Nb5O8Sr (space group P4/m, no. 83) by PBEsol → average DOS within approximately ±0.4 eV of the Fermi level 0.204 states/eV per atom
Ge2NiYZn (space group I-4m2, no. 119) by r²SCAN+SOC → average DOS within approximately ±0.4 eV of the Fermi level 0.238 states/eV per atom
Sc3Te (space group Cmcm, no. 63) by PBEsol → average DOS within approximately ±0.4 eV of the Fermi level 1.136 states/eV per atom, arithmetic mean of the Voigt and Reuss shear moduli 38.69 GPa, Young's modulus (Voigt–Reuss–Hill average) 98.17 GPa, Poisson's ratio νH in the Hill approximation 0.269, polycrystalline longitudinal sound velocity 5.059 km s⁻¹, transverse sound velocity vt of the polycrystalline aggregate 2.846 km s⁻¹
B2Ru (space group Pmmn, no. 59), Be substituting for Ru (BeRu), substituted fraction x = 1/8 by HSE06 → average DOS within approximately ±0.4 eV of the Fermi level 0.142 states/eV per atom
N3Y2Zr (space group I4/mmm, no. 139), neutral Zr vacancy (VZr), 30-atom host supercell by BEEF-vdW → average DOS within approximately ±0.4 eV of the Fermi level 0.114 states/eV per atom
Fe2Pt5Ni3 (space group P4/mmm), Ir substituting for Pt (site 2 of 3), 20% Ir by HSE06 → average DOS within approximately ±0.4 eV of the Fermi level 0.446 states/eV per atom, spin polarization ratio near the Fermi energy -41.80 %, net μ_spin per cell 12.41 μB, maximum local spin moment 3.538 μB
Nb2SnTi (space group P4_2/mmc, no. 131) by BLYP (remark: doubtful: the average over energy may be far from the value at the Fermi level itself, and can even change the other way) → average DOS within approximately ±0.4 eV of the Fermi level 1.263 states/eV per atom
NbMo3S8 (space group Cm) by r²SCAN+D3(BJ) → average DOS within approximately ±0.4 eV of the Fermi level 0.280 states/eV per atom